DFT results

Formula, Space group, Functional, Result
MnWV4, P2/m, DFT (r2SCAN), mean Bader charge on vanadium atoms 0.44 e; mean Bader charge on tungsten atoms -1.05 e; mean Bader charge on manganese atoms -0.71 e
double perovskite MnSr2TeO6, P21/c, r2SCAN+U, mean Bader charge on strontium atoms 1.64 e; mean Bader charge on manganese atoms 1.59 e; mean Bader charge on tellurium atoms 3.38 e; mean Bader charge on oxygen atoms -1.37 e
Ga3RhSr, I4mm, DFT (r2SCAN), mean Bader charge on strontium atoms 1.38 e; mean Bader charge on rhodium atoms -1.10 e; mean Bader charge on gallium atoms -0.09 e
C6H6IKO4S, P21/c, r2SCAN+rVV10, mean Bader charge on potassium atoms 0.89 e; mean Bader charge on hydrogen atoms 0.26 e; mean Bader charge on carbon atoms -0.09 e; mean Bader charge on oxygen atoms -1.37 e; mean Bader charge on sulfur atoms 3.44 e; mean Bader charge on iodine atoms 0.13 e
CuPN2, I-42d, DFT (r2SCAN), mean Bader charge on copper atoms 0.65 e; mean Bader charge on phosphorus atoms 3.58 e; mean Bader charge on nitrogen atoms -2.11 e
YMg3Pd2, P6/mmm, DFT (r2SCAN), mean Bader charge on yttrium atoms 1.53 e; mean Bader charge on magnesium atoms 1.32 e; mean Bader charge on palladium atoms -2.75 e
Pt2Rh, Cmcm, DFT (r2SCAN), mean Bader charge on rhodium atoms 0.26 e; mean Bader charge on platinum atoms -0.13 e
GaNi8P2, P-1, DFT (r2SCAN), mean Bader charge on nickel atoms 0.03 e; mean Bader charge on gallium atoms 0.40 e; mean Bader charge on phosphorus atoms -0.32 e